{"formula": "O vacancy in the interfacial region of orthorhombic HfO2(100) on amorphous SiO2", "case": "depth 1.8 Å in o-HfO2 (from interface 2), 3-fold Hf-coordinated site", "xc": "HSE06 hybrid DFT", "remark": "one site in one model; shallow levels aren't counted", "stable charge with the Fermi level at the VBM of orthorhombic HfO2 [e]": 2, "stable charge with the Fermi level at the CBM of orthorhombic HfO2 [e]": -2}